Computed values

formula & system & theory & remark & segregation energy at the most stable site, relative to an interstitial site in bulk Ru (negative = favorable segregation) [eV] \\
\hline
H at the Ru/TiN coincidence phase boundary, (0001) plane of Ru against the N-terminated (111) plane of TiN & one impurity atom per 1.01 nm², near-coincidence match of 16:13 surface cells, in-plane rotation 13.9°, misfit accommodated by straining TiN 0.3% and 0.3% & DFT-PBEsol & not checked against measurements; an idealized interface, with no sites tried inside the TiN & 0.01 \\